First-principles data

BiAsS3 (Pnma), (001) surface
functional: r2SCAN meta-GGA
surface energy: 0.21 J/m²

Y16Al15MoO48 (P-1), (11-1) surface
functional: r2SCAN meta-GGA
surface energy: 1.63 J/m²

Ir2Rh(110) slab (Immm)
functional: r2SCAN meta-GGA
surface energy: 2.46 J/m²

Cu15AgAl4 (P4/mmm), (100) surface
functional: r2SCAN meta-GGA
surface energy: 1.67 J/m²

PbRh2Ba2(11-1) slab (C2/c)
functional: r2SCAN meta-GGA
surface energy: 0.54 J/m²

TaCa3O6(11-23) slab (R-3)
functional: r2SCAN meta-GGA
surface energy: 0.70 J/m²

ordered AuIn0.5Al0.5(100) slab (P2_1/m)
functional: r2SCAN meta-GGA
surface energy: 0.66 J/m²

Ba2La2Se5 (Cmcm), (131) surface
functional: r²SCAN+rVV10
surface energy: 0.60 J/m²

Sr4RuO6 (R-3c), (10-11) surface
functional: r2SCAN meta-GGA
surface energy: 1.14 J/m²

Ti5In2N3(01-18) slab (R-3m)
functional: r2SCAN meta-GGA
surface energy: 1.67 J/m²

Au3MgSr3(20-1) slab (C2/m)
functional: r2SCAN meta-GGA
surface energy: 0.49 J/m²

Ga3RuZr2(10-10) slab (P6_3/mmc)
functional: r2SCAN meta-GGA
surface energy: 1.55 J/m²

BiIn8As7(311) slab (F-43m)
functional: r²SCAN+rVV10
surface energy: 0.74 J/m²

HgTl2Te (R-3m), (10-17) surface
functional: r²SCAN+rVV10
surface energy: 0.33 J/m²

Ga3Ba2Ge(10-13) slab (P-6m2)
functional: r²SCAN+rVV10
surface energy: 0.85 J/m²

eta2-AlCu(40-1) slab
functional: r²SCAN+rVV10
surface energy: 1.69 J/m²